Calculated properties

At the hybrid DFT (HSE06) level, AlAgAu2 (P4/mmm) shows a theoretical band gap of 0.00 eV.

At the DFT (LDA) level, PdK2H6 (Fm-3m) shows a Poisson's ratio from the Hill-averaged bulk and shear moduli of 0.289, an isotropic aggregate VP of 3.616 km/s, a speed of sound (shear waves, polycrystal) of 1.971 km/s and an elastic-constant Debye temperature TD of 273.7 K.